DFT results

| Formula | Symmetry | Method | Result |
|---|---|---|---|
| Fe2PaHfO8 | I-4m2 | r2SCAN+U | volume 13 Å³/atom |
| SrDyIO6 | P-31c | r²SCAN | electron mass (in the ab plane) 0.64 m_e; electron mass (along c) 0.90 m_e |
| Sc3Pt2Ga4 | C2/m | r²SCAN | permittivity at 633 nm (ε1) 1.2; permittivity at 633 nm (ε2) 20 |
| CaNi4Sn12 | Im-3 | r²SCAN | shear modulus 21.6 GPa; Young's modulus 59.3 GPa; Poisson ratio 0.37; density 7.29 g/cm³; hydrostatic bulk modulus 76.3 GPa; universal anisotropy index 2.1 |